Calculated properties

Formula; Space group; Case; Theory; Remark; Result
dissociation of adsorbed SiH₃SiH to adsorbed SiH₃ and SiH on Si-terminated HfSi(210) (lattice constants b < c < a); -; -; harmonic transition-state theory on r²SCAN+rVV10//rev-vdW-DF2; "the same calculation in rev-vdW-DF2 missed its lab check on barriers; an adsorbate has partly split"; "log10(k_1/s⁻¹), forward step, T = 200 °C 5.7; log10(k_1/s⁻¹), forward step, T = 300 °C 6.9; log10(k_1/s⁻¹), forward step, T = 400 °C 7.7"
gas-phase oxidative addition of GeH₄ to CuCl to form CuH(GeH₃)Cl; -; -; ωB97X-D3(BJ); -; "entropy of activation at 298 K and 1 bar relative to the separated reactants on the triplet path -87.8 J/(mol K); zero-point energy contribution to the activation enthalpy relative to the separated reactants on the triplet pathway -8.5 kJ/mol"
Si4O5N2 on Si(001); -; "Si atom (bonded to 1 H at 1.47 Å, 1 N at 1.71 Å and 2 Si at 2.33 to 2.35 Å; bonded to the added H; 1.2 Å into the Si from the interface) at interstitial H (charge -1; 0.1 Å into the amorphous Si4O5N2 from the interface) in a stack"; HSE06 hybrid DFT; one small model of the interface; ground-state IAO charge of Si 0.57 e
Hf(HI)NI₃* dissociation into HfNI₃* and HI* on the Hf/N-terminated HfN(100) surface; -; -; harmonic transition-state theory on RPBE//rev-vdW-DF2; "freeing the products takes more than this barrier; only an estimate, as no saddle converged; a reactant or product has no intact minimum"; "log10(k_1/s⁻¹), forward step, T = 200 °C 11.8; log10(k_1/s⁻¹), forward step, T = 300 °C 12.0; log10(k_1/s⁻¹), forward step, T = 400 °C 12.1"
Ir; Fm3̄m, No. 225; freestanding (111) thin film (t = 5.12 nm), thickness of 23 atomic planes; r2SCAN meta-GGA; this method missed its lab check on elements' work functions; Φ 5.52 eV
amorphous mixed oxide of indium, gallium and zinc in the atomic proportions 1:3:6; -; "Zn atom (bonded to 4 O; 3.42 Å from the defect) (the higher in coupling of 2 such) at an O vacancy with one H 2.5 Å away (charge -1; as H on metal; the missing O was bonded to 1 Ga and 2 Zn; the metals nearest to the vacant site are Zn at 1.3 Å, Ga at 1.7 Å, Ga at 2.8 Å, Zn at 2.9 Å and Zn at 3.4 Å)"; LAK on r²SCAN geometries; "such values missed their lab check; a learned potential made the glass; metals trap two of the electrons, and in HSE06 such forms are almost never as stable as charge +1"; zinc-67 quadrupolar coupling C_Q 21.6 MHz
gaseous ZrCl4(NCMe); -; name: (acetonitrile)tetrachlorozirconium; binary-encounter-Bethe (BEB) theory on G0W0 levels//ωB97X-D3(BJ); not checked against measurements; "total electron-impact ionization cross section Q_ion(100 eV) 23.8 Å²; total electron-impact ionization cross section Q_ion(200 eV) 18.5 Å²; total electron-impact ionization cross section Q_ion(500 eV) 10.7 Å²; total electron-impact ionization cross section Q_ion(1000 eV) 6.43 Å²"
monoclinic HfO2; P21/c; F on O's site next to Sn on Hf's site, charge 0, spin 1/2, on the O site with 3 Hf at a mean 2.08 Å, about C1 symmetry; PBEsol on HSE06 geometries; this charge is never the stable one; "integrated spin density summed over all F sites 0.05 electrons; integrated spin density summed over all Hf sites 0.09 electrons; integrated spin density summed over all O sites 0.49 electrons; integrated spin density summed over all Sn sites 0.37 electrons"
P grain-boundary diffusion in the (112̄4)[11̄00] symmetric tilt GB of HCP Ru; -; -; r2SCAN meta-GGA; this method missed its lab check; "relative energy of substitutional P, referenced to the most stable P state there 0.32 eV; energy difference between the substitutional P–vacancy pair on Ru sites and the most stable state of P there 1.64 eV; energy of interstitial or interstitialcy P above the most favourable P configuration there 0.00 eV"
TaCl5 adsorbed on Al-terminated Al3Ta(110) precovered with 17.2 H per nm²; -; 1.4 nm² cell; rev-vdW-DF2; "this method missed its lab check on clean surfaces; the surface itself rearranges; it may split as it lands; the search may have missed a lower arrangement of the layer; may include a further rebuilding of the surface"; E_ads (negative if bound) -1.58 eV
reaction Ru(Me-amd)(CO)2* → Ru(Me-amd)(CO)* + CO* on Al/Ru-terminated RuAl(110); -; Me-amd: N,N'-dimethylacetamidinate; harmonic transition-state theory on RPBE//rev-vdW-DF2; an earlier saddle may be higher; "log10(k_1/s⁻¹), forward step, T = 200 °C 6.6; log10(k_1/s⁻¹), forward step, T = 300 °C 7.5; log10(k_1/s⁻¹), forward step, T = 400 °C 8.2; log10 k_b (s⁻¹ per site, unit coverages) at 300 °C 5.7"
Zn- and W-codoped o-Hf₀.₅Zr₀.₅O₂ (Pca2₁), Zn at 3.12% and W at 3.12% of the cation sublattice; -; mechanically free, single Hf₁₅Zr₁₅ZnWO₆₄ SQS, monodomain, long axis as 1, polarization as 3, sign of P taken from the fluorite reference; DFT-LDA; not checked against measurements; "piezoelectric tensor element e33 -1.67 C/m2; piezoelectric tensor element e31 -1.57 C/m2; piezoelectric tensor element e32 -1.58 C/m2; piezoelectric tensor element e15 -0.21 C/m2; piezoelectric tensor element e24 0.69 C/m2"
protonolysis reaction SiH₂I₂(g) + H₂O₂(g) → SiHI₂OOH(g) + H₂(g); -; -; ωB97M-V//ωB97X-D3(BJ); -; "H(products) − H(reactants) at 298 K -79.6 kJ/mol; reaction Gibbs free energy (T = 100 °C, p = 1 bar) -65.7 kJ/mol; reaction Gibbs free energy (T = 200 °C, p = 1 bar) -62.3 kJ/mol; reaction Gibbs free energy (T = 300 °C, p = 1 bar) -59.2 kJ/mol; reaction Gibbs free energy (T = 400 °C, p = 1 bar) -56.4 kJ/mol"
quartz (SiO₂); P3₂21, No. 154; lithium in an interstitial position, charge +1, C2 symmetry, atom: the defect's Li, with 4 O and 2 Si as neighbours; r2SCAN meta-GGA; -; "Einstein frequency along the stiffest axis (all other atoms fixed) 606 cm⁻¹; Einstein wavenumber along the intermediate principal axis (all other atoms fixed) 364 cm⁻¹; Einstein wavenumber along the softest principal axis (all other atoms fixed) 300 cm⁻¹"
protonolysis reaction HfI₄ + CH₃CH(CH₃)OH → Hf(CH₃CH(CH₃)O)I3 + HI in the gas phase; -; -; transition-state theory with Eckart tunneling on ωB97M-V//ωB97X-D3(BJ); this method missed its lab check on rates; "log₁₀ of the second-order rate constant (cm³ molecule⁻¹ s⁻¹) in the infinite-pressure limit at 100 °C -13.9; log₁₀ of the second-order rate constant (cm³ molecule⁻¹ s⁻¹) in the infinite-pressure limit at 200 °C -14.1; log₁₀ of the second-order rate constant (cm³ molecule⁻¹ s⁻¹) in the infinite-pressure limit at 300 °C -14.2; log₁₀ of the second-order rate constant (cm³ molecule⁻¹ s⁻¹) in the infinite-pressure limit at 400 °C -14.3"
protonolysis reaction Mo(OH)₃F₃(g) + H₂O(g) → Mo(OH)₄F₂(g) + HF(g); -; -; transition-state theory with Eckart tunneling on ωB97M-V//ωB97X-D3(BJ); this method missed its lab check on rates; "log10 of the per-collision reaction probability at 100 °C in the high-pressure limit -11.1; log10 of the per-collision reaction probability at 200 °C in the high-pressure limit -9.9; log10 of the per-collision reaction probability at 300 °C in the high-pressure limit -9.0; log10 of the per-collision reaction probability at 400 °C in the high-pressure limit -8.4"